Calculated properties

The (100) surface of Co2NiSi6 (Immm) (7.6 Å film) was studied in PW91, where its work function φ equals 5.0 eV. the (0 0 1) HfTi4N5 surface (Immm, #71) (15.3 Å thick film) was studied in PBE, where its specific surface energy equals 2.6 J/m2. A Pb dopant on a Ga site (Pb_Ga) (next to 1 Ga and 3 Te) in InGa3Te2Se2 (P3m1, #156) (1 in every 12 substituted) was studied in PET-OMat-S+D3(BJ) (machine-learned potential), where its ΔE_sub equals 1.1 eV. Within HSE06@PBE, WMoS4 (Cm, #8) is found to have a theoretical smallest direct gap of 2.144 eV. Experimentally, Mo0.5W0.5S2 (alloy, P63/mmc) has a smallest direct gap of 1.86 eV (300 K, A exciton transition energy, exciton binding not added). Within PBE, Hf2TiZr3N4 (Cm, #8) (remark: doubtful: it includes the strain energy of another functional's geometry) is found to have an energy of mixing ΔE_mix (reference states: Hf3Zr3N4 and Ti3Zr3N4, both in space group Cm) of -9.461 meV/atom. A Zn dopant on an Al site (Zn_Al) in wurtzite AlN (P63mc, #186) (1 in every 24 substituted) was studied in vdW-DF-cx (remark: doubtful: it includes the strain energy of another functional's geometry), where its ΔE_sub equals 4.4 eV. the (0 1 0) MgCd2ZnTe4 surface (Cm, #8) (6.9 Å thick film) was studied in PET-OMat-S (machine-learned potential), where its specific surface energy equals 0.2 J/m2. Zr2AlC MAX phase (P63/mmc, #194) was studied in r2SCAN, where its electronic DOS in a window of about ±0.4 eV centered on the Fermi energy equals 0.352 states/eV per atom. Within PBEsol0, a neutral vacant S site (Va_S) (site 2 of 2) in Cu3TeS3Cl (Cm, #8) (+0.5% biaxial strain in the (11-20) plane, 32-atom supercell) is found to have a theoretical largest E_g near the Fermi energy of 2.180 eV and a theoretical ε(lowest unoccupied) − ε(highest occupied) of 2.180 eV. Ge2BiSbTe4Se (Cm) was studied in PBEsol (remark: doubtful: the cell and its end members may not have kept one structure), where its energy of mixing ΔE_mix (reference states: Ge2BiSbTe5 and Ge2BiSbSe5, both in space group Cm) equals 0.851 meV/atom. the (11-20) Ga3NPAs surface (P3m1, #156) (3.7 Å thick film) was studied in SevenNet-l3i5 (machine-learned potential), where its specific surface energy equals 0.2 J/m2. Within revPBE+D3(BJ), In6C3TeS2 (Cm, #8) is found to have an E_f of 0.3 eV per atom. the (11-20) BaSnF6 surface (R-3, #148) (11.4 Å thick film) was studied in r2SCAN, where its conduction band minimum below the vacuum level equals 3.9 eV. the (1 0 0) monoclinic GaAlO3 surface (17.7 Å thick film) was studied in PBEsol, where its conduction band minimum below the vacuum level equals 4.1 eV. Within r2SCAN, BN (P-6m2, #187) is found to have a CBM effective mass of 0.79 m_e. Within PET-MAD-S 1.6 (machine-learned potential), Sc2InGaAl2N6 (Amm2, #38) is found to have a volume of 10 Å³/atom.